First-principles data

## La2ScRh4Sn3 (P-4m2, no. 115)
r²SCAN results
L* (CIELAB colour): 75
CIELAB a* (+ red, − green): -1
b* coordinate in CIELAB colour space: -1
C* (CIELAB color): 1

## La2IrPt (P21/m, no. 11)
r²SCAN results
reflectance at 450 nm: 57 %
reflectance at 550 nm: 56 %
reflectance at 633 nm: 54 %
reflectance at 650 nm: 54 %

## Pd6Ag3Sb (P21/m), 121Sb Mössbauer spectrum
r²SCAN results
Sb isomer shift relative to InSb: 1.17 mm/s
Sb quadrupole interaction eQV_zz: 3.81 mm/s
V_zz(Sb): -8.68 ×10²¹ V/m²
asymmetry parameter of the electric field gradient at Sb: 0.61

## BaLaAg3 (Cmcm, no. 63)
r²SCAN results
Drude plasma energy ħΩ_p: 2.57 eV
root-mean-square Fermi velocity: 3.43 ×10⁵ m/s
ρ_0λ product: 28.8 ×10⁻¹⁶ Ω m²
smallest principal plasma frequency: 1.86 eV
ħω_p (max): 3.17 eV
ρλ along the most favorable axis: 19.8 ×10⁻¹⁶ Ω m²

## C16H28N2O4 (P-1, no. 2)
r²SCAN+rVV10 results
pressure derivative of the band gap: -19.8 meV/GPa
theoretical dE_g/d ln V: 0.24 eV
theoretical slope of the minimum direct gap vs. ln(V/V_0): 0.09 eV
bulk modulus (K): 12.0 GPa

## Sc3Rh4Sb (R-3m, no. 166)
r²SCAN results
reflectance at 450 nm: 36 %
reflectance at 550 nm: 45 %
reflectance at 633 nm: 43 %
reflectance at 650 nm: 42 %

## Ca2RhCuGa (Imm2, no. 44)
r²SCAN results
ρλ along the worst axis: 29.3 ×10⁻¹⁶ Ω m²

## La2AgZn3Al4 (P-4m2, no. 115)
r²SCAN results
reflectance at 450 nm: 55 %
reflectance at 550 nm: 57 %
reflectance at 633 nm: 58 %
reflectance at 650 nm: 58 %

## LaZnGa2 (Cmcm)
r²SCAN results
La 5d electron count per atom (filled states): 2.4
normalized first moment of the occupied La 5d projected density of states about E_F: -2.39 eV
La 4f electron count per atom (filled states): 0.2
normalized first moment of the occupied La 4f projected density of states about E_F: -1.57 eV
Zn 3d electron count per atom (filled states): 9.9
normalized first moment of the occupied Zn 3d projected density of states about E_F: -7.56 eV

## RbAg2F7 (C2/c, no. 15)
r²SCAN results
V_zz(Rb): 2.09 ×10²¹ V/m²
asymmetry parameter of the electric field gradient at Rb: 0.14
magnitude of the Rb quadrupole coupling constant: 6.74 MHz
highest NQR transition frequency for Rb: 3.38 MHz
V_zz(Ag): -25.1 ×10²¹ V/m²
asymmetry parameter of the electric field gradient at Ag: 0.03

## SrNpTiO6 (P-31c, no. 163)
r²SCAN results
magnitude of the spin contribution to the neptunium magnetic moment in the presence of SOC: 0.93 Bohr magnetons
total spin magnetic moment with spin-orbit coupling: 0.94 μB per formula unit

## ScZr5Al2 (Pbam, no. 55)
r²SCAN results
average volume of scandium atoms by Bader partitioning: 13.1 Å³
average volume of zirconium atoms by Bader partitioning: 20.6 Å³
average volume of aluminum atoms by Bader partitioning: 25.7 Å³

## RhIrTaO6 (P42nm, no. 102)
r²SCAN results
O 2p electron count per atom (filled states): 4.9
normalized first moment of the occupied O 2p projected density of states about E_F: -4.96 eV

## Ba2SrPt4Sn3 (P-4m2, no. 115)
r²SCAN results
magnitude of the Sr quadrupole coupling constant: 66.8 MHz
highest NQR transition frequency for Sr: 11.1 MHz

## Y3Cu8Al3 (Immm, no. 71)
r²SCAN results
PDOS(E_F) of yttrium 4d orbitals per eV per atom of Y: 0.84
PDOS(E_F) of copper 3d orbitals per eV per atom of Cu: 0.11
PDOS(E_F) of aluminum 3p orbitals per eV per atom of Al: 0.55

## Zr6Pt2P (P-62m, no. 189)
r²SCAN results
NN Zr–P separation: 2.69 angstrom
NN Zr–Pt separation: 2.77 angstrom